Calculated properties

TASK on r2SCAN geometries run on MgZnO2 (Pmc21) with Si on 12.5% of the Mg sites (2.6×10²¹ cm⁻³), ordered alloy, periodic array of neutral dopants, at the undoped r2SCAN lattice, no spin-orbit coupling (remark: not checked against measurements) finished: dopant scattering potential for electrons (rms matrix element times cell volume, between states 0.96 Å⁻¹ apart and 1.88 eV from the band edge) = 47 eV Å³
r2SCAN run on Al-substituted GaSb (F-43m, 3.12% Al occupancy on the Ga site, 5.5×10²⁰ cm⁻³), periodic impurity array (q = 0), undoped r2SCAN+rVV10 latt. params., w/o SOC (remark: not checked against measurements) finished: dopant scattering potential for electrons (rms matrix element times cell volume, between states 0.89 Å⁻¹ apart and 0.14 eV from the band edge) = 43 eV Å³
HSE06 on r2SCAN geometries run on cubic SrTiO₃ (Pm-3m) containing 2.1×10²¹ cm⁻³ substitutional Zr on Ti sites (12.5% site fraction), periodically repeated neutral dopants, lattice constants fixed at the undoped r2SCAN values, no SOC (remark: not checked against measurements; forms that distort the whole host were lower) finished: dopant scattering potential for electrons (rms matrix element times cell volume, between states 0.80 Å⁻¹ apart and 0.09 eV from the band edge) = 78 eV Å³
LAK on r2SCAN geometries run on scandium-doped P6₃mc ZnO with 1.39% substitution on the zinc sublattice (5.9×10²⁰ dopant atoms/cm³), periodically repeated neutral dopants, lattice constants fixed at the undoped r2SCAN values, no SOC (remark: not checked against measurements) finished: dopant scattering potential for electrons (rms matrix element times cell volume, between states 0.40 Å⁻¹ apart and 0.54 eV from the band edge) = 22 eV Å³
LAK on r2SCAN+rVV10 geometries run on 2H-MoS2 (P63/mmc) with O on 6.25% of the S sites (2.3×10²¹ cm⁻³), bulk layered crystal, periodic array of neutral dopants, at the undoped r2SCAN+rVV10 lattice, no spin-orbit coupling (remark: not checked against measurements) finished: dopant scattering potential for electrons (rms matrix element times cell volume, between states 1.14 Å⁻¹ apart and 0.02 eV from the band edge) = 13 eV Å³
r2SCAN run on InAlP₂ (P-4m2) with 6.25% Te substitution for P (1.4×10²¹ cm⁻³), non-SOC calculation, ordered alloy host at its undoped r2SCAN lattice constants, periodic neutral impurity array (remark: not checked against measurements) finished: dopant scattering potential for electrons (rms matrix element times cell volume, between states 1.11 Å⁻¹ apart and 0.14 eV from the band edge) = 92 eV Å³
LAK on r2SCAN geometries run on 3C-SiC (F-43m) at a substitutional V doping level of 7.6×10²⁰/cm³ (1.56% of Si sites), periodic dopant array, charge state q = 0, cell fixed to the undoped r2SCAN lattice, local symmetry -42m, no SOC (remark: not checked against measurements; another form is close in energy, and other methods may prefer it) finished: dopant scattering potential for electrons (rms matrix element times cell volume, between states 1.44 Å⁻¹ apart and 0.00 eV from the band edge) = 4 eV Å³
TASK on r2SCAN geometries run on R3m-phase InGaZnO₄ doped on the Ga site at V/(V + Ga) = 11.1 at.% (1.4×10²¹ V atoms/cm³), Ga/Zn layer-ordered crystal, periodic neutral dopants on Cs sites, pristine r2SCAN cell, no SOC (remark: not checked against measurements; another form is close in energy, and other methods may prefer it) finished: dopant scattering potential for electrons (rms matrix element times cell volume, between states 0.73 Å⁻¹ apart and 1.51 eV from the band edge) = 62 eV Å³
TASK on r2SCAN geometries run on heavily bromine-doped ZnTe (F-43m, 1.1×10²¹ dopant atoms/cm³ on 6.25% of the tellurium sites), periodic impurity array (q = 0), undoped r2SCAN+rVV10 latt. params., w/o SOC (remark: not checked against measurements) finished: dopant scattering potential for electrons (rms matrix element times cell volume, between states 1.03 Å⁻¹ apart and 0.39 eV from the band edge) = 84 eV Å³
TASK on r2SCAN geometries run on P-substituted GaSb (F-43m, 3.12% P occupancy on the Sb site, 5.5×10²⁰ cm⁻³), periodic impurity array (q = 0), undoped r2SCAN+rVV10 latt. params., w/o SOC (remark: not checked against measurements) finished: dopant scattering potential for electrons (rms matrix element times cell volume, between states 0.89 Å⁻¹ apart and 0.14 eV from the band edge) = 120 eV Å³
HSE06 on r2SCAN geometries run on hexagonal GaN (P63mc) with In substituting for 2.78% of the Ga atoms (1.2×10²¹ cm⁻³), periodically repeated neutral dopants, lattice constants fixed at the undoped r2SCAN values, no SOC (remark: not checked against measurements) finished: dopant scattering potential for electrons (rms matrix element times cell volume, between states 0.61 Å⁻¹ apart and 1.21 eV from the band edge) = 43 eV Å³
HSE06 on r2SCAN geometries run on InGaZnO₄ (R3m) containing 1.4×10²¹ cm⁻³ of Ce_In defects (11.1% of In sites), Ga and Zn ordered into separate layers, periodic impurities in the neutral charge state, lattice vectors from r2SCAN before doping, SOC off (remark: not checked against measurements) finished: dopant scattering potential for electrons (rms matrix element times cell volume, between states 0.73 Å⁻¹ apart and 1.51 eV from the band edge) = 30 eV Å³
LAK on r2SCAN geometries run on InGaZnO₄ (R3m) containing 1.4×10²¹ cm⁻³ of Re_In defects (11.1% of In sites), Ga and Zn ordered into separate layers, periodic impurities in the neutral charge state, lattice vectors from r2SCAN before doping, SOC off (remark: not checked against measurements) finished: dopant scattering potential for electrons (rms matrix element times cell volume, between states 0.73 Å⁻¹ apart and 1.51 eV from the band edge) = 33 eV Å³
HSE06 on r2SCAN geometries run on InGaZnO₄ (R3m) containing 1.4×10²¹ cm⁻³ of Ge_Zn defects (11.1% of Zn sites), Ga/Zn layer-ordered crystal, periodic neutral dopants on Cs sites, pristine r2SCAN cell, no SOC (remark: not checked against measurements) finished: dopant scattering potential for electrons (rms matrix element times cell volume, between states 0.73 Å⁻¹ apart and 1.51 eV from the band edge) = 81 eV Å³
TASK on r2SCAN geometries run on Y-substituted InP (F-43m, 3.12% Y occupancy on the In site, 6.1×10²⁰ cm⁻³), periodic impurity array (q = 0), undoped r2SCAN+rVV10 latt. params., w/o SOC (remark: not checked against measurements) finished: dopant scattering potential for electrons (rms matrix element times cell volume, between states 0.93 Å⁻¹ apart and 0.90 eV from the band edge) = 92 eV Å³
LAK on r2SCAN geometries run on AlN (P63mc) with O on 1.39% of the N sites (6.7×10²⁰ cm⁻³), periodic array of neutral dopants, at the undoped r2SCAN lattice, no spin-orbit coupling (remark: not checked against measurements) finished: dopant scattering potential for electrons (rms matrix element times cell volume, between states 0.42 Å⁻¹ apart and 0.50 eV from the band edge) = 270 eV Å³
HSE06 on r2SCAN geometries run on boron-doped R3m InGaZnO₄ with a dopant concentration of 3.1×10²¹ cm⁻³ (25% of the zinc sites), layered Ga/Zn ordering, periodically repeated neutral impurities of C_s symmetry, r2SCAN lattice of the pure host crystal, spin-orbit coupling not included (remark: not checked against measurements; the host is distorted throughout the cell; another form is close in energy, and other methods may prefer it) finished: dopant scattering potential for electrons (rms matrix element times cell volume, between states 1.12 Å⁻¹ apart and 2.69 eV from the band edge) = 60 eV Å³
HSE06 on r2SCAN geometries run on arsenic-doped diamond (Fd-3m, 1.56% of C sites substituted, 2.8×10²¹ cm⁻³), periodically repeated neutral dopants, lattice constants fixed at the undoped r2SCAN values, no SOC (remark: not checked against measurements) finished: dopant scattering potential for electrons (rms matrix element times cell volume, between states 0.88 Å⁻¹ apart and 0.00 eV from the band edge) = 46 eV Å³
TASK on r2SCAN geometries run on O-substituted AlSb (F-43m, 1.56% O occupancy on the Sb site, 2.7×10²⁰ cm⁻³), neutral dopant superlattice, lattice fixed at the undoped r2SCAN+rVV10 value, 3m site, without SOC (remark: not checked against measurements) finished: dopant scattering potential for electrons (rms matrix element times cell volume, between states 1.02 Å⁻¹ apart and 0.02 eV from the band edge) = 130 eV Å³
r2SCAN on r2SCAN+rVV10 geometries run on γ-InSe (R3m) with Si on 3.12% of the In sites (5.3×10²⁰ cm⁻³), bulk layered crystal, periodic array of neutral dopants, site beside 3 Se and 1 In (in its layer's upper half, along z), at the undoped r2SCAN+rVV10 lattice, site symmetry 3m, no spin-orbit coupling (remark: not checked against measurements; another form is close in energy, and other methods may prefer it) finished: dopant scattering potential for electrons (rms matrix element times cell volume, between states 0.94 Å⁻¹ apart and 0.76 eV from the band edge) = 31 eV Å³
LAK on r2SCAN geometries run on MgZnO₂(Pmc21):In_Mg 12.5%, 2.6×10²¹ cm⁻³, non-SOC calculation, ordered alloy host at its undoped r2SCAN lattice constants, periodic neutral impurity array (remark: not checked against measurements) finished: dopant scattering potential for electrons (rms matrix element times cell volume, between states 0.96 Å⁻¹ apart and 1.88 eV from the band edge) = 140 eV Å³
r2SCAN run on InGaZnO4 (R3m) with Ta on 11.1% of the Ga sites (1.4×10²¹ cm⁻³), crystal with Ga and Zn in separate layers, periodic array of neutral dopants, at the undoped r2SCAN lattice, site symmetry m, no spin-orbit coupling (remark: not checked against measurements; another form is close in energy, and other methods may prefer it) finished: dopant scattering potential for electrons (rms matrix element times cell volume, between states 0.73 Å⁻¹ apart and 1.51 eV from the band edge) = 56 eV Å³
HSE06 on r2SCAN geometries run on heavily tin-doped GaSb (F-43m, 1.1×10²¹ dopant atoms/cm³ on 6.25% of the gallium sites), periodic impurity array (q = 0), undoped r2SCAN+rVV10 latt. params., w/o SOC (remark: not checked against measurements) finished: dopant scattering potential for electrons (rms matrix element times cell volume, between states 1.03 Å⁻¹ apart and 0.17 eV from the band edge) = 57 eV Å³
HSE06 on r2SCAN geometries run on Si3Ge (P-4m2) with O on 6.25% of the Ge sites (7.5×10²⁰ cm⁻³), ordered alloy, periodic array of neutral dopants, at the undoped r2SCAN lattice, site symmetry mm2, no spin-orbit coupling (remark: not checked against measurements) finished: dopant scattering potential for electrons (rms matrix element times cell volume, between states 0.57 Å⁻¹ apart and 0.21 eV from the band edge) = 15 eV Å³